{"formula": "Sn-doped GaN (P63mc, 1.39% of N sites substituted, 6.1×10²⁰ cm⁻³)", "case": "non-SOC calculation, ordered array of neutral impurities, host at its undoped r2SCAN lattice constants", "xc": "TASK on r2SCAN geometries", "remark": "not checked against measurements", "computed mean energy of the second-lowest minority-spin Sn p level in the gap (above the valence band edge) [eV]": 1.76, "computed bottom of the second-lowest minority-spin Sn p level in the gap (above the valence band edge) [eV]": 1.69, "computed top of the second-lowest minority-spin Sn p level in the gap (above the valence band edge) [eV]": 1.82, "filling of the second-lowest minority-spin Sn p level in the gap [%]": 50, "share on Sn of the second-lowest minority-spin Sn p level in the gap [%]": 36}